First-principles data

crystal & symmetry & system & functional & remark & result \\
\hline
reactant complex of the gas-phase oxidative addition Rh(acac) + Cl2 → Rh(acac)Cl2 & - & triplet; acac: acetylacetonate & PW6B95-D3(BJ)//ωB97X-D3(BJ) & not checked against measurements; a ground state's spin is unsure & enthalpy relative to the separated reactants at 298 K -73.5 kJ mol⁻¹ \\
S added to a regular As-As bond near the interface of Al2O3 on the As-terminated (001) face of In0.5Ga0.5As & - & 1.2 Å deep in In0.5Ga0.5As, interface 1, top As-terminated In0.5Ga0.5As(001)/Al2O3 interface & r²SCAN & one site in one model; the passivant doesn't stay bonded at the defect; includes a wider rearrangement of the stack; not checked against measurements & dissociation energy for release of a free S atom, defect charge q = +1 in both initial and final states 3.97 eV; dissociation energy for release of a free S atom, defect charge q = 0 in both initial and final states 3.63 eV; energy released on binding a free S atom when E_F lies at the top of the In0.5Ga0.5As valence band 3.64 eV; energy released on binding a free S atom with the Fermi level in the middle of the In0.5Ga0.5As band gap 3.63 eV; binding energy with respect to free atomic sulfur for a Fermi level at the In0.5Ga0.5As conduction-band edge (positive means favourable) 3.63 eV \\
[Al(CH3CH(CH2)CH3)2(Me-amd)] adsorbed on a (110)-oriented RuAl substrate with a mixed Al/Ru terminating layer & - & Me-amd: N,N'-dimethylacetamidinate & detailed balance with unit sticking on r2SCAN+rVV10//rev-vdW-DF2 & the same calculation in rev-vdW-DF2 missed its lab check on binding energies; the slab's lower magnetic state isn't used & log10 of the thermal desorption rate constant k_des in s⁻¹ at 200 °C -11.6; log10 of the thermal desorption rate constant k_des in s⁻¹ at 300 °C -5.8; log10 of the thermal desorption rate constant k_des in s⁻¹ at 400 °C -1.7 \\
nitrogen on the oxygen site with added hydrogen near the interface of a-HfO2 on a-In2O3 & - & 5.5 Å from interface 1 on the amorphous In2O3 side & HISS & one site in one model; a metastable level in HSE06; the glass itself may hold the carrier; the passivant doesn't stay bonded at the defect; includes a wider rearrangement of the stack; the same calculation in HSE06 missed its lab check & ε(+2/+1) − E_VBM, a-In2O3 2.10 eV \\
diamond-cubic Ge & - & substitutional N impurity neighboring a substitutional C impurity, μ_tot(q = 0) = 1 μB, μ_tot(q = -1) = 0 μB & DD-r2SCAN + one-dimensional multiphonon theory with HSE06 coupling & from an extrapolated curve; other routes probably dominate; such values missed their lab check badly, and real capture can be far faster & hole capture cross section by direct multiphonon emission at 300 K for the defect in charge state -1 4.9e-15 cm² \\
GeSe2 in non-crystalline form & - & reaction Se-Se + H2 → Se-H + H-Se of one molecule with one Se-Se bond, bond length 2.35 Å at one typical site, Se under attack bonded to 1 Se and 1 Ge, leaving Se to 1 Se and 1 Ge, inclined 94° to the bond & r2SCAN+rVV10 & not checked against measurements; a learned potential made the glass & relative energy ΔE of the reactant complex (free gas + empty glass = 0) -0.12 eV \\
ordered Hf0.5Zr0.5O2 & Pc & O monovacancy neighboring Sc incorporated on the Hf sublattice, polar orthorhombic phase, Hf and Zr in alternate (001) planes, charge +1, on the O site with 2 Hf at 2.04 to 2.13 Å and 1 Zr at 2.17 Å, atom: O with 1 Hf at 2.05 Å, 1 Sc at 2.13 Å and 1 Zr at 2.18 Å, 2.1 Å from the defect & r²SCAN & - & ground-state Bader charge of O -1.35 e; shift in the QTAIM atomic charge of O from its value in the defect-free crystal -0.03 e \\
alpha-Al2O3 & R-3c & Te incorporated on the O sublattice, μ_tot(q = +2) = 0 μB, μ_tot(q = +1) = 1 μB & HSE06 & - & generalized coordinate change ΔQ, charge states +2/+1 2.60 amu^½ Å; largest atomic displacement between the +2 and +1 charge states 0.24 Å \\
otherwise Cl-covered Ge(001) with a (2×1) reconstruction & - & reaction CH3* + H* → CH4(g) (recombinative desorption) at the two atoms of one dimer (Ge-CH3 and Sn-H), lateral cell area of 2.56 nm² & r2SCAN+rVV10 & not checked against measurements; the surface rearranged as it relaxed & reaction energy ΔE_r to the isolated products 0.72 eV; reaction energy ΔE before by-product desorption, products adsorbed 0.46 eV; energy required to desorb the gaseous product 0.26 eV \\
amorphous gallium zinc oxide with an atomic Ga:Zn ratio of 1:2 & - & Zn atom (with a share of the trapped electrons; neighbours O at 1.94, 2.04 and 2.19 Å; nearest metal Ga at 2.47 Å; 3.65 Å from the defect) at interstitial H (charge -1; as a hydroxyl; nearest metals Zn at 2.5 Å, Ga at 2.5 Å, Zn at 2.6 Å, Zn at 2.7 Å and Zn at 3.0 Å) & LAK ΔSCF on r2SCAN geometries & not checked against measurements; a learned potential made the glass; metals trap two of the electrons, and in HSE06 such forms are almost never as stable as charge +1; includes a lasting rearrangement of the glass; without the cell's charged background, about 0.2 eV higher per unit of positive charge & Zn 2p core-level binding energy shift relative to the Zn average in the defect-free film -0.18 eV \\
aqueous-phase oxidation of GeH2(OH)-SiH3 (a cluster representing SiGe) at the Ge-Si bond by the ClO⁻ ion & - & 1 M etchant, +3 explicit H2O, multi-step oxidation & ωB97M-V/SMD//B3LYP-D4 & this method missed its lab check; no saddle was found, so a constrained structure stands in for it & E_el(TS1, Ge-O formation) − E_el(separated reactants) -21.9 kJ mol⁻¹ \\
CuCl(110) & - & reaction Cu(py)2* + Cl* → Cu vacancy + CuCl(py)2(g) (py = pyridine) at a top Cu atom (originally bonded to 3 Cl), 1.60 nm² cell & HSE06-D3(BJ)//r2SCAN+rVV10 & not checked against measurements; the whole slab distorted, so it may not be the real surface & E_des(etch product) 2.50 eV \\
PtSSe over SnS2 (S, Pt and Se planes from the bottom up) under AbC AcB-to-AbC BaC sliding & - & atomic planes listed from the bottom, A/B/C for anions, layers strained to share one in-plane unit cell & LDA & not checked against measurements & unit cell length a 3.607 Å; change in electrostatic potential difference across the slab (vacuum above minus vacuum below) -298.0 mV; switchable out-of-plane polarization P_2D (half the absolute change in dipole per area) 1.319 pC/m; energy barrier for layer sliding, leaving AbC BaC stacking 28.10 meV per unit cell; sliding energy barrier per unit area, starting from AbC BaC stacking 2.493 meV/Å^2; energy barrier for layer sliding, leaving AbC AcB stacking 17.63 meV per unit cell \\
Ti–O bond cleavage in Ti(OH)3-OTi(OH)3 (a cluster model of TiO2) by aqueous NH2OH attacking through its O atom & - & 3 extra explicit H2O, [etchant] = 1 M, incoming ligand coordinates to the metal first & ωB97M-V/C-PCM//B3LYP-D4 & this method missed its lab check; includes the metal's uptake of water; the metal may hold too few waters; forms with a further bridge, which can be much lower, were left out & complexation free energy at 25 °C (reactant complex minus separated reactants) 9.1 kJ mol⁻¹; Gibbs free energy of the first transition state (Ti-O bond formation and H transfer) relative to the separated reactants at 25 °C 12.0 kJ mol⁻¹; Gibbs free energy of the intermediate (bond intact, new non-water ligand on the metal) relative to the separated reactants at 25 °C -21.7 kJ mol⁻¹; ΔG_TS2 relative to the free reactants (Ti-O breaking, T = 25 °C) 31.1 kJ mol⁻¹; relative Gibbs energy of the post-reaction complex (25 °C, separated reactants as zero) 8.7 kJ mol⁻¹ \\
SiO2/Si0.5Ge0.5(001) strained to Si & - & Si dangling bond (backed by two Si and one Ge, a centre of the Pb family) near the interface, 0.9 Å into the Si0.5Ge0.5 from interface 1, total charge 0, reaction: Si• + HCl → Si-Cl + H & RPBE & one path at one site in one model; the released atom ends up bonded, not free; the products have a lower arrangement; not checked against measurements & ΔE = E_final − E_initial -0.30 eV \\
4H-SiC & - & Mg incorporated on the Si sublattice neighboring Mg incorporated on the Si sublattice, hk configuration on the Si sublattice, M = 2 μB (q = 0) and 3 μB (q = -1), metastable geometry in the 0 charge state & DD-r2SCAN + one-dimensional multiphonon theory with HSE06 coupling & may be a broken-symmetry spin state; the spin is unsure; from an extrapolated curve; near or past the s-wave limit, so it only shows fast capture; such values missed their lab check badly, and real capture can be far faster & hole capture cross section by direct multiphonon emission at 300 K for the defect in charge state -1 3.6e-14 cm² \\